Simulation summary

When YNbSi (P4/nmm) is calculated with DFT-PBEsol, the V/N is 20.2 Å³/atom.
We ran DFT-r2SCAN on LiOs<sub>2</sub>O<sub>6</sub> (P321) and found that its total magnetic moment per atom is 0.00 Bohr magnetons per atom.